Calculated properties

## hexagonal LuO$_3$Sc (space group #194), (11-20)-oriented surface, film thickness 7.0 Å
HSE06 hybrid DFT results
calculated E$_g$ (direct): 4.269 eV

## Ba5Se4Te (space group Immm)
r2SCAN+D3(BJ)-ATM results
calculated E$_g$ (direct): 2.256 eV

## tetragonal Cl$_4$SrZn (space group #88)
GGA-PBEsol results
calculated E$_g$ (direct): 4.412 eV

## NaLuSe2 (space group R-3m), (11-20) surface, 10.0 Å film
sX-LDA results
calculated E$_g$ (direct): 2.211 eV

## ScTeI (space group Pmmn), sheet, 1 layer
DFT-LDA results
calculated E$_g$ (direct): 0.682 eV

## trigonal Cu$_2$LaO$_4$Y (space group #164)
HISS+SOC results
calculated E$_g$ (direct): 4.513 eV
m$_h$* (harmonic average over directions): 2.744 m_e

## triclinic AuBrGaI$_3$ (space group #1), nanosheet, layer number N = 1
rev-vdW-DF2 results
calculated E$_g$ (direct): 2.288 eV

## trigonal BeSe$_2$TeZn$_2$ (space group #156)
HSE12s results
calculated E$_g$ (direct): 2.455 eV

## TiMo2S3Se3 (space group Cm)
rMS-RPBEl results
calculated E$_g$ (direct): 0.449 eV

## trigonal Ge$_3$SeTe$_2$ (space group #156)
DFT-LDA results
calculated E$_g$ (direct): 0.691 eV

## orthorhombic INaO$_3$ (space group #62), (100)-oriented surface, film thickness 9.6 Å
HSE06 hybrid DFT results
calculated E$_g$ (direct): 5.094 eV

## ZrS2I2 (space group C2/m), sheet, 2 layers
HISS+SOC results
calculated E$_g$ (direct): 2.598 eV

## RbBS2, (11-20) film, about 8 Å thick, with Cs for the outermost Rb
HSE06 hybrid DFT results
calculated E$_g$ (direct): 3.668 eV

## monoclinic AlAsB$_2$P$_2$ (space group #5)
HSE12s+SOC results
calculated E$_g$ (direct): 1.312 eV

## rhombohedral LiSe$_2$V (space group #160), (11-20)-oriented surface, film thickness 16.8 Å
DFT-LDA results
calculated E$_g$ (direct): 0.242 eV

## orthorhombic BiFrPb (space group #44), (010)-oriented surface, film thickness 10.8 Å
HSE06 hybrid DFT results
calculated E$_g$ (direct): 0.931 eV